GeBiTe3 (space group P-31m, #162), two-dimensional crystal, 4 layers thick by r²SCAN+D3(BJ)-ATM => cleavage energy E_cl 0.24 J/m^2
Rb3FrSe2 (space group P-4m2, #115), V_Rb^{×} defect (site 3 of 3), supercell size: 24 atoms by GGA-PBEsol => total spin moment per cell 0.940 Bohr magnetons, maximum spin magnetic moment on a single atom 0.155 Bohr magnetons
PbSnSSe (space group R3m), neutral S vacancy (next to 6 Pb), 32-atom cell, from the pure elements by r²SCAN (remark: doubtful: it includes the strain energy of another functional's geometry) => defect formation enthalpy ΔH_f 2.32 eV
MoCS (space group Cmc21), (010) surface, 10.1 Å film by GGA-PBEsol => average nearest-neighbour interatomic distance 1.877 Å, film thickness measured between the outermost atomic centers 9.931 Å, minimum nearest-neighbour distance 1.771 Å
SnHgLa4AgMg (space group Pmmm, #47) by LDA => near-Fermi-level density of states (DOS, window half-width ≈ 0.4 eV) 1.044 states/eV per atom
GaSe, S substituting for Se in a sheet, 1 in 18 by GGA-PBEsol => electron affinity 3.80 eV
Al2Rh2Ir2CdMg (space group P-4m2, #115) by TASK (remark: doubtful) => near-Fermi-level density of states (DOS, window half-width ≈ 0.4 eV) 0.305 states/eV per atom
Sr4BiTe2Br (space group I4/mmm), (100) surface, 6.6 Å film by AM05 => computed band gap E_g 1.66 eV
Mn2Ca2O2SSe (space group P1, #1) by r²SCAN => maximum spin magnetic moment on a single atom 3.954 Bohr magnetons
Cu5Rh4 (space group I4/mmm, #139) by PET-OMAD-S (machine-learned potential) => ΔH_f 0.07 eV per atom
SrMgCu10 (space group Pmmm) by HISS => near-Fermi-level density of states (DOS, window half-width ≈ 0.4 eV) 0.256 states/eV per atom
calcium orthovanadate (space group C2/m, #12), W_V defect, 1 out of 8 by r²SCAN (remark: doubtful) => substitutional energy 2.41 eV
BiSc2Te(11-20) (space group R-3m, #166), film thickness 4.2 Å by BEEF-vdW => E_surf 0.63 J/m^2
mercury sulfide(001) (space group P4_2/mnm, #136), film thickness 12.5 Å by HSE => IP 6.25 eV; vs expt.: HgS (phase not stated): ionisation energy = 5.9 eV (photoelectric threshold)
AlZnRhIr(110) (space group F-43m, #216), film thickness 10.5 Å by OFR2 => near-Fermi-level density of states (DOS, window half-width ≈ 0.2 eV) 0.398 states/eV per atom
GaIn7P7Sb (space group Cm, #8), In_P^{×} defect (site 1 of 7), supercell size: 32 atoms by r²SCAN => average displacement of first-nearest-neighbor atoms away from the defect site 0.166 Å, displacement d_max of the most displaced host atom 0.217 Å